Calculated properties

Calculations on the aqueous cleavage of the Si-N bond of Si(OH)2-NH in the ring Si(OH)2NH(SiH2NH)2 (a cluster model of silicon nitride) by HF with H3O⁺ (3 more waters included explicitly, 1 mol dm⁻³ etchant with its components already associated, proceeds associatively) with LC-ωPBE-D3(BJ)/SMD//B3LYP-D4 (remark: this method missed its lab check; the change with temperature is unreliable; ωB97M-V's Si-N barriers are far below those from measured etch rates) yield a decadic logarithm of the Eyring–Polanyi rate per bond in s⁻¹ at 80 °C with the pre-formed etchant complex at 1 mol dm⁻³ of 7.9.

Calculations on F-doped α-PbO$_{2}$-type TiO$_{2}$ (4 F_O + 1 V_Ti per 16 f.u.) (minimum-energy configuration among those examined, at zero applied stress) with r2SCAN+rVV10 (remark: this method missed its lab check; these methods wrongly put other TiO2 phases below rutile; the α-PbO2-type cell's phonons weren't tested) yield a relative phase energy E − E(rutile) of -21.8 meV per formula unit.

Calculations on the aqueous conversion of [RuF(OH)2(H2O)3]⁺ (octahedral, triplet) to [RuOF(H2O)4]⁺ (octahedral, triplet) (reaction balanced with liquid water) with LC-ωPBE-D3(BJ)/SMD//B3LYP-D4 with no outer waters (remark: not checked against measurements) yield a ΔG° at 25 °C of 0.8 kJ/mol.

Calculations on OH adsorbed on hydroxylated hexagonal La2O3(0001), with 10.0 OH per nm² (coverage 0.83 per nm², intact) with r2SCAN+rVV10 (remark: not checked against measurements; one of several forms of this termination; the surface is metastable, as it has a lower form) yield an E$_{slab}$+ads − E$_{slab}$ − E$_{ads}$,free of -1.91 eV.

Calculations on the formation of SiH$_{2}$* and OH* from SiH$_{2}$OH* on (10$\bar{1}$1)-oriented hexagonal MoSi$_{2}$ with a terminating Si layer with optB88-vdW//rev-vdW-DF2 (remark: the same calculation in rev-vdW-DF2 missed its lab check; the surface itself rearranges) yield an intrinsic activation energy of the surface step, from the adsorbed reactant of 0.11 eV.

With transition-state theory on r2SCAN+rVV10, we obtain for tricarbonyl(trimethylenemethane)ruthenium adsorbed on a full inhibitor layer of butanoic acid (bound by nPrCOOH + OH* → C4H7O2* + H2O; 3.4 per nm²) on a-SiO$_{2}$ with a surface OH coverage of 4.1 per nm² (1.45 nm² slab cell, gas phase at 10 Pa) (remark: not checked against measurements; one patch of a glass that a learned potential made; the slab has a lower form; with estimated vibrations) a lg θ$_{eq}$ for molecular adsorption at 250 °C, with no reactions considered of -7.8.

With HSE06 + Boltzmann transport with a constant mean free path, we obtain for YNiGa4 (space group Cmcm) (r2SCAN structure, axes a < c < b) (remark: not checked against measurements) a [ρ(B) − ρ(0)]/ρ(0) (orbital, B ⊥ J, mean of three axes, Bλ = 100 T nm) of 2.5 %, a [ρ(B) − ρ(0)]/ρ(0) (orbital, B ⊥ J, mean of three axes, Bλ = 1000 T nm) of 51 %, an orbital Δρ$_{∥}$/ρ$_{0}$ averaged over three axes at Bℓ = 100 T·nm of 1.3 % and an orbital Δρ$_{∥}$/ρ$_{0}$ averaged over three axes at Bℓ = 1000 T·nm of 20 %.

Calculations on gaseous Sn(CH2tBu)Cl3 (name: trichloro(neopentyl)tin) with ωB97M-V//ωB97X-D3(BJ) (remark: not checked against measurements) yield a first vertical ionization energy of 10.47 eV, a vertical electron affinity of 0.17 eV, an adiabatic electron affinity of 1.71 eV and a vertical electron detachment energy of the anion of 3.26 eV.

With r2SCAN+rVV10, we obtain for wurtzite-structure GaN with 16.7% of its cation sites occupied by Y ((0001)-oriented film at +3% biaxial strain, single Ga$_{40}$Y$_{8}$N$_{48}$ special quasirandom structure, monodomain) (remark: not checked against measurements) an elastic tensor component C$_{11}$ of 253 GPa, an elastic tensor component C$_{12}$ of 103 GPa, an elastic tensor component C$_{13}$ of 98 GPa, an elastic tensor component C$_{33}$ of 248 GPa and an elastic tensor component C$_{44}$ of 86 GPa.

Calculations on the wet-etch reaction in which HF in water breaks the Si-Si bond of silicon modeled as a Si(OH)$_{3}$-SiH$_{3}$ cluster (explicit solvation by 2 further H2O, 1 mol dm⁻³ etchant, by an associative mechanism) with DLPNO-CCSD(T)/CBS//B3LYP-D4 plus ωB97M-V/SMD solvation (remark: this method missed its lab check) yield a relative Gibbs energy of the pre-reactive complex (25 °C, separated reactants as zero) of 24.3 kJ/mol, a Gibbs energy change at 25 °C on going from the separated reactants to transition state 1 (Si-F formation accompanied by 2 H transfers) of 68.6 kJ/mol, a ΔG(INT) vs. separated reactants (adduct, 25 °C) of 62.3 kJ/mol, a free energy of the second transition state (Si–Si bond breaking, 2 hydrogen transfers) with respect to the isolated reactants at 25 °C of 95.5 kJ/mol and a G(product complex) − G(separated reactants) at 25 °C of -118.0 kJ/mol.

With RPBE on rescaled r2SCAN geometries, we obtain for a freestanding (100) thin film (t = 1.31 nm) of CoSi (space group P2$_{1}$3) (24 atomic layers, both surfaces Co/Si-terminated and cut 0.87 Å above the next Co/Si plane, T = 300 K, transport along the lower-conductivity in-plane <100> direction) (remark: not checked against measurements; functionals differ widely on its moments) a ballistic Landauer conductance per unit width at μ − E$_{F}$ = -0.2 eV of 3.78 G₀/nm, a ballistic Landauer conductance per unit width at μ − E$_{F}$ = -0.1 eV of 3.82 G₀/nm, a ballistic Landauer conductance per unit width at μ − E$_{F}$ = +0.1 eV of 4.11 G₀/nm and a ballistic Landauer conductance per unit width at μ − E$_{F}$ = +0.2 eV of 3.66 G₀/nm.

With LAK + Landauer transport, we obtain for an hcp Ru bicrystal interface, asymmetric 25° grain boundary, plane pair ($\bar{2}$ 2 0 5)/($\bar{1}$ 1 0 1) (remark: the same calculation in r2SCAN missed its lab check) an ASR (area-specific resistance) of 0.639 fΩ m², an electron reflection coefficient R (mean), ($\bar{2}$ 2 0 5) side incidence of 53.6 %, an electron reflection coefficient R (mean), ($\bar{1}$ 1 0 1) side incidence of 50.3 % and an areal Landauer conductance of 0.8126 ×10¹⁵ S/m².

With ωB97M-V//ωB97X-D3(BJ), we obtain for the homogeneous gas reaction in which MoI$_{4}$ oxidatively adds SiH$_{4}$ to afford MoH(SiH$_{3}$)I$_{4}$ (remark: this method missed its lab check on activation energies; part of the path wasn't followed, so the barrier may be higher) a ΔH‡ (298 K, singlet, vs. separated reactants) of 170.1 kJ/mol.

Calculations on the reaction GeH4(g) → GeH3* + H* (dissociative adsorption) at the two atoms of one dimer (bare Si and bare Si) on otherwise Br-covered Si(001)-2×1 (2.36 nm² cell) with HSE06-D3(BJ)//r2SCAN+rVV10 with a ωB97M-V cluster correction (remark: r2SCAN+rVV10 missed its lab check on barriers) yield a ΔE‡ (from the adsorbed state) of 0.37 eV, a saddle-point energy relative to the separated reactants of -0.31 eV and an activation energy of the reverse reaction of 2.25 eV.

Calculations on an O atom (bonded to 3 Ga at 1.87 to 1.91 Å) in amorphous InGaZnO$_{4}$ with a low mass density of 5.24 g cm⁻³ (pristine, quenched model 4) with DFT (r2SCAN) (remark: such values missed their lab check; a learned potential made the glass) yield a ¹⁷O quadrupole coupling constant (C_Q) of 5.69 MHz and a quadrupolar asymmetry parameter η$_{Q}$ of 0.18.

Calculations on SiH(SiH$_{3}$)$_{2}$-H + H2O (aqueous Si–H cleavage, HF-assisted, Si cluster model) (explicit solvation by 3 further H2O, 1 mol dm⁻³ etchant, by an associative mechanism) with PBE0-D3(BJ)/SMD//B3LYP-D4 (remark: this method missed its lab check) yield a relative Gibbs energy of the pre-reactive complex (25 °C, separated reactants as zero) of 31.6 kJ/mol, a first transition-state free energy with respect to infinitely separated reactants (silicon–oxygen bond formation and hydrogen transfer, 25 °C) of 128.6 kJ/mol, a ΔG(INT) vs. separated reactants (adduct, 25 °C) of 120.5 kJ/mol and a G(product complex) − G(separated reactants) at 25 °C of -10.9 kJ/mol.